Computed values

- In2TeSe, sheet, +1% uniaxial strain in its plane, at right angles to a shortest lattice vector: HSE06 (remark: doubtful) electron affinity 3.90 eV
- BaB6 (Pm-3m), +1.5% biaxial strain in the (111) plane: revPBE+D3(BJ) lowest optical phonon at the zone centre (negative if imaginary) 184.6 cm⁻¹